First-principles data

1. LaScZn2 [P4/mmm]: r2SCAN formation energy -0.35 eV/atom
2. ordered SrS0.2Se0.8 [I4/mmm, no. 139]: PBEsol formation energy -2.10 eV/atom
3. InNb2O8Sb [C2, no. 5]: vdW-DF2 (remark: doubtful: it includes the strain energy of another functional's geometry) formation energy -2.36 eV/atom
4. ordered LaPd2Zn1.5Hg0.5 [C222, no. 21]: r2SCAN+SOC (remark: doubtful: it includes the strain energy of another functional's geometry) formation energy -0.64 eV/atom